The Ti_Hf-Hᵢ associate in polar orthorhombic HfO₂ (Pca2₁) (charge -2, spin 1/2, about C1 symmetry, nucleus: Hf with 7 O at 2.02 to 2.30 Å, 3.72 Å from the atom with the most spin) was studied in PBEsol on HSE06 geometries (remark: the electron may be partly the host's own), where its spin density integrated over the atom's Voronoi cell equals 0.004 electrons.
Within r2SCAN on HSE06 geometries, interstitial Mo in 4H-SiC (P63mc) (4H polytype, charge +1, spin 1/2, about C3v symmetry, nucleus: Si with 4 C at 1.78 to 2.06 Å and 1 Mo at 2.19 Å, 2.19 Å from the atom with the most spin, mean of 3 alike) is found to have a spin density integrated over the atom's Voronoi cell of 0.016 electrons.